DFT results

Task: estimate the PBEsol result for the band of the O-H stretch of weakly hydrogen-bonded OH bonded to Si (the lower in wavenumber of 2 such; one mode per cell) at the reacting site after the step O-H* + MoCl5 → O-MoCl4* + HCl on hydroxylated (101) face of α-cristobalite SiO2 with 4.9 OH nm⁻² present as single silanols (supercell cross-section 1.6 nm²) (remark: the product may have lower forms).
Answer: mean length of the stretching bonds 0.983 Å

Task: estimate the r2SCAN+rVV10 result for the band of the C-O stretch of O bonded to C and Mo (one mode per cell) at the reacting site after the step W(CO)6 → W(CO)5* + CO* on pristine Mo(110) (supercell cross-section 1.1 nm²) (remark: the product may have lower forms).
Answer: mean length of the stretching bonds 1.281 Å and Cartesian force constant between the bond's two atoms (along the bond) 36.4 eV/Å²

Q: What does PBEsol give for the band of the antisymmetric C-H stretch of CH3 bonded to Ga (2 modes per cell) at the reacting site before the step AlMe2* → AlMe* + Me* (earlier: AlMe3 monomer dissociates at its bond to Me) on bare surface of amorphous InGaZnO4 (supercell cross-section 1.2 nm²) (remark: one small patch, and a learned potential made the glass)?
A: The mean length of the stretching bonds is 1.101 Å.

Task: estimate the r2SCAN+rVV10 result for the band of the symmetric N-H stretch of hydrogen-bonded NH2 bonded to Si (one mode per cell) at the reacting site after the step N-H* + Ru(EtCp)(dmpd) → N-Ru(EtCp)* + Hdmpd (dmpd = 2,4-dimethylpentadienyl) on β-Si3N4(0001) with 6.0 NH2/nm² and 6.0 NH/nm² (supercell cross-section 1.5 nm²) (remark: the product may have lower forms).
Answer: mean length of the stretching bonds 1.015 Å, Cartesian force constant between the bond's two atoms (along the bond) 39.4 eV/Å² and hydrogen-bond length from H to C 2.33 Å

Q: What does PBEsol give for the band of the C-O stretch of CO bonded to Ru (the lower in wavenumber of 2 such; one mode per cell) at the reacting site after the step Ru(dmbd)(CO)3 → Ru(dmbd)(CO)2* + CO (dmbd = 2,3-dimethylbutadiene) on surface-hydroxylated α-Al2O3(0001) with bridge-bonded OH at an areal density of 15.3 nm⁻² (supercell cross-section 1.4 nm²) (remark: the product may have lower forms)?
A: The mean length of the stretching bonds is 1.166 Å.

Task: estimate the rev-vdW-DF2 result for the band of the symmetric C-H stretch of CH3 bonded to C (mixed with the antisymmetric C-H stretch of CH3 bonded to O; 2 modes per cell) at the reacting site after the step Si-H* + Hf(MeCp)2Me(OMe) → Si-Hf(MeCp)2(OMe)* + CH4 on Si(100)-(2×1), with one H on each dimer atom (1.2 nm² cell) (remark: the product may have lower forms).
Answer: mean length of the stretching bonds 1.103 Å

Task: estimate the r2SCAN+rVV10 result for the band of the symmetric C-H stretch of CH2 bonded to C and three Ru (one mode per cell) at the reacting site after the step ZnEt2 → ZnEt* + Et* on bare Ru(0001) (1.0 nm² cell) (remark: the product may have lower forms).
Answer: mean length of the stretching bonds 1.155 Å and Cartesian force constant between the bond's two atoms (along the bond) 16.9 eV/Å²

Q: What does r2SCAN+rVV10 give for the band of the symmetric Hf-O stretch of OH bonded to two Hf (2 modes per cell) at the reacting site after the step O-H* + HfCl4 → O-HfCl3* + HCl on amorphous HfO2 with 6.7 OH per nm² (1.2 nm² cell) (remark: one small patch, and a learned potential made the glass; the product may have lower forms)?
A: The mean length of the stretching bonds is 2.133 Å and the Cartesian force constant between the bond's two atoms (along the bond) is 7.6 eV/Å².